Q: What does SevenNet-l3i5 (machine-learned potential) give for tetragonal Sn2NiPd in P4mm (remark: without LO-TO splitting)?
A: The highest phonon wavenumber at q = 0 (without LO–TO splitting) is 215 cm⁻¹.

Q: What does PET-OMat-S (machine-learned potential) give for rhombohedral Er2SbSe in R-3m (remark: without LO-TO splitting)?
A: The highest phonon wavenumber at q = 0 (without LO–TO splitting) is 160 cm⁻¹.

Task: estimate the DFT-HSE06 result for Nb2W4C3N3 in P3m1 (remark: without LO-TO splitting).
Answer: highest phonon wavenumber at q = 0 (without LO–TO splitting) 758 cm⁻¹

Task: estimate the PET-OMat-S (machine-learned potential) result for Fe3RhSi4 in R3 (remark: without LO-TO splitting).
Answer: highest phonon wavenumber at q = 0 (without LO–TO splitting) 444 cm⁻¹

Task: estimate the DFT-PBEsol result for hexagonal Li3Sb in P63/mmc (+3.6% equibiaxial strain in (0001)) (remark: without LO-TO splitting).
Answer: highest phonon wavenumber at q = 0 (without LO–TO splitting) 425 cm⁻¹

Task: estimate the MACE-MPA-0 (machine-learned potential) result for monoclinic RuPd3Te6 in Cm (remark: without LO-TO splitting).
Answer: highest phonon wavenumber at q = 0 (without LO–TO splitting) 161 cm⁻¹

Q: What does MACE-MPA-0 (machine-learned potential) give for monoclinic Ge6Se5Te in C2/m (remark: without LO-TO splitting)?
A: The highest phonon wavenumber at q = 0 (without LO–TO splitting) is 183 cm⁻¹.

Q: What does PET-OMat-S (machine-learned potential) give for tetragonal Rh2FeTi3 in P4/mmm (remark: without LO-TO splitting)?
A: The highest phonon wavenumber at q = 0 (without LO–TO splitting) is 287 cm⁻¹.

Q: What does PET-OMat-S (machine-learned potential) give for FeCo9Ni2 in P3m1 (remark: without LO-TO splitting)?
A: The highest phonon wavenumber at q = 0 (without LO–TO splitting) is 277 cm⁻¹.

Task: estimate the PET-OMAD-S+D3(BJ) (machine-learned potential) result for monoclinic C5H4N2O2 in P21/m (under 4 GPa) (remark: without LO-TO splitting).
Answer: highest phonon wavenumber at q = 0 (without LO–TO splitting) 3240 cm⁻¹

Q: What does PET-OMat-S (machine-learned potential) give for tetragonal PdTa2 in I4/mcm (remark: without LO-TO splitting)?
A: The highest phonon wavenumber at q = 0 (without LO–TO splitting) is 313 cm⁻¹.

Q: What does r2SCAN+D3(BJ) give for monoclinic C10H6O6 in C2/c (under 0.5 GPa) (remark: without LO-TO splitting)?
A: The highest phonon wavenumber at q = 0 (without LO–TO splitting) is 3305 cm⁻¹.

Q: What does r2SCAN+D3(BJ) give for monoclinic C7H5F2NO in P21 (under 2 GPa) (remark: without LO-TO splitting)?
A: The highest phonon wavenumber at q = 0 (without LO–TO splitting) is 3312 cm⁻¹.

Task: estimate the rVV10 result for AgSb2Cl12 in P-1 (remark: without LO-TO splitting).
Answer: highest phonon wavenumber at q = 0 (without LO–TO splitting) 324 cm⁻¹

Task: estimate the MACE-MPA-0 (machine-learned potential) result for MgGeAl2In2Se8 in Cm (remark: without LO-TO splitting).
Answer: highest phonon wavenumber at q = 0 (without LO–TO splitting) 290 cm⁻¹

Task: estimate the PET-MAD-S 1.6 (machine-learned potential) result for rhombohedral BaGeF in R-3m (remark: without LO-TO splitting).
Answer: highest phonon wavenumber at q = 0 (without LO–TO splitting) 250 cm⁻¹